formula  case  functional  remark  result
SiI2CH3 adsorbed on Si-terminated HfSi(210) (axes b < c < a)  -  optB88-vdW//rev-vdW-DF2  the same calculation in rev-vdW-DF2 missed its lab check  energy of formation from CH4(g), SiH4(g), HI(g) and H2(g) -3.52 eV
(V_O + 2H) defect near the interface of orthorhombic Hf0.5Zr0.5O2(100) on an amorphous SiO2 layer  depth into orthorhombic Hf0.5Zr0.5O2 from interface 1: 5.9 Å  HSE06 hybrid DFT  one site in one model; the passivant doesn't stay bonded at the defect; this method missed its lab check  Fermi-contact term A_iso for Zr-91, atom of highest spin density, q = +3 -127.9 MHz
C–SiCl bond scission in cyclo[C(CH3)(SiCl)CHCHCHCH]* giving (MeCp)* + SiCl* on Si-terminated ZrSi2(021) (lattice axes c < a < b)  -  optB88-vdW//rev-vdW-DF2  the same calculation in rev-vdW-DF2 missed its lab check  barrier height from the adsorbed reactant to the transition state 0.21 eV
aminated m-HfO2(001) with 3.8 bridging NH2/nm² and 3.8 bridging OH/nm²  C atom (in C4F5; bonded to 2 C, and to O of the surface) of reacted hexafluorobutadiene (split into C4F5 (on O) and F (on Hf)), surface coverage 0.95 nm⁻²  r²SCAN+rVV10  the surface is metastable, as it has a lower form; other products may be lower  min. C-C bond distance 1.34 Å; largest bond length d(C–C) 1.46 Å; d(C–O_surf) 1.34 Å; height h above the top non-H atom of the adsorbate-free slab 1.9 Å
a-In-Ga-O (cation ratio In:Ga = 1:1)  Ga atom (bonded to 4 O; 3.72 Å from the defect) at an O vacancy (charge 0; the missing O was bonded to 3 Ga; nearest metals Ga at 1.5 Å, Ga at 1.6 Å, Ga at 2.4 Å, In at 3.4 Å and Ga at 3.4 Å)  r2SCAN meta-GGA  not checked against measurements; a learned potential made the glass; with the core hole its sign may differ  initial-state Ga 1s binding energy relative to the average for gallium in the defect-free film 0.22 eV; Ga 1s binding energy shift in the initial-state approximation, relative to the same atom without the defect 0.08 eV
α-gallium mononitride  Mn_Ga-S_N, charge +1, spin 2, about Cs symmetry, nucleus: Ga with 4 N at 1.93 to 1.96 Å, 2.95 Å from the atom with the most spin  r²SCAN on HSE06 geometries  the isotropic part lacks core polarization; in a test radical the isotropic part was over 25% off the all-electron value  isotropic hyperfine parameter a(⁶⁹Ga) 15.6 MHz; ⁶⁹Ga anisotropic hyperfine parameter b (A∥ = a + 2b) 0.97 MHz
amorphous In-Ga-Zn-O (In:Ga:Zn = 1:3:6)  Zn atom (bonded to 4 O at 1.90 to 2.04 Å), quenched, defect-free, sample ID 5  r²SCAN with semicore states  such values missed their lab check; a learned potential made the glass  nuclear quadrupole coupling constant C_Q of ⁶⁷Zn -19.0 MHz
near-interface Ga vacancy, SiO2 on (1-100) GaN  GaN side of interface 2, depth 3.4 Å, 4 N first neighbours  HSE06 hybrid DFT  one site in one model  total spin magnetisation in charge state -2 1 μB; d(N–N), shortest across the vacancy in the -2 charge state 3.40 Å; maximum on-site spin moment from Hirshfeld partitioning, on N, charge state -2 0.78 μB
clean InN(11-20)  reaction SiH4(g) → SiH3* + H* (dissociative adsorption; SiH3 goes to the N atom and H to the In atom) at two bonded surface atoms (bare In and bare N), 1.40 nm² cell  RPBE//r²SCAN+rVV10  not checked against measurements  ΔE_rxn from the separated reactants to the product -1.16 eV
aqueous Hf(OH)2F-OHf(OH)3 + H3PO4 reaction (Hf–O cleavage, HfO2 cluster model)  1 M etchant, 3 more waters treated explicitly, bond from the metal to the incoming group forms first  r²SCAN-D4/SMD//B3LYP-D4  this method missed its lab check; includes the metal's uptake of water; the metal may hold too few waters; forms with a further bridge, which can be much lower, were left out  G(TS1) − G(separated reactants) for Hf–O formation at 25 °C -103.2 kJ mol⁻¹; relative Gibbs energy of intermediate 1 (bond intact, new group other than H2O on the metal center, 25 °C, separated reactants = 0) -155.1 kJ mol⁻¹; Gibbs free energy change from the isolated reactants to the second transition state (hydrogen transfer) at 25 °C -142.6 kJ mol⁻¹; Gibbs free energy of the second intermediate (bond intact, new non-water ligand on the metal) relative to the separated reactants at 25 °C -148.7 kJ mol⁻¹; relative Gibbs energy of TS3 (Hf-O scission, 25 °C, separated reactants = 0) -111.7 kJ mol⁻¹
amorphous In-Ga-Zn-O (In:Ga:Zn = 2:3:1)  O atom (bonded to 2 In and 2 Ga; to 2 In and 1 Ga without the defect; 3.32 Å from the defect) at an O vacancy with one H 3.4 Å away (charge -1; as H on metal; the missing O was bonded to 2 In, 1 Ga and 1 Zn; the metals nearest to the vacant site are In at 1.5 Å, In at 1.8 Å, In at 2.6 Å, In at 2.8 Å and Ga at 3.4 Å)  LAK on r²SCAN geometries  such values missed their lab check; a learned potential made the glass; metals trap two of the electrons, and in HSE06 such forms are almost never as stable as charge +1  electric quadrupole coupling constant C_Q of the O-17 nucleus -3.36 MHz
amorphous In-Ga-Zn-O (In:Ga:Zn = 5:1:6)  In atom (neighbours O at 2.06, 2.07, 2.11, 2.16 and 2.33 Å; nearest metal In at 3.02 Å; 4.61 Å from the defect) at an O vacancy holding one H (charge 0; as H on metal; the missing O was bonded to 1 In, 1 Ga and 1 Zn; nearest metals Zn at 1.7 Å, Ga at 1.8 Å, In at 2.3 Å, Zn at 3.4 Å and Zn at 3.5 Å)  HSE06 on r²SCAN geometries  not checked against measurements; a learned potential made the glass; it may ionize in a larger cell; this method's Ga and In couplings were 30 to 70% too small in two measured radicals; the isotropic part lacks core polarization; this form is never the stable one in HSE06  isotropic hyperfine constant A_iso of ¹¹⁵In 54.5 MHz; A_min(¹¹⁵In) (hyperfine principal value of smallest magnitude) 53.7 MHz; intermediate-magnitude principal value of the ¹¹⁵In hyperfine tensor 54.2 MHz; ¹¹⁵In A-tensor principal value (largest by absolute value) 55.7 MHz